DFT results

hafnon (HfSiO₄), -0.75% uniaxial strain along [110]
functional: PET-OMAD-S (machine-learned potential)
energy relative to the unstrained cell: 0.293 meV/atom
uniaxial stress, positive in tension: -1.183 GPa

stannite Cu₂CdGeSe₄ (I4̄2m), -3% biaxial strain in the (100) plane
functional: PET-OMat-S+D3(BJ) (machine-learned potential)
energy relative to the unstrained cell: 7.359 meV/atom
mean in-plane stress, positive in tension: -1.730 GPa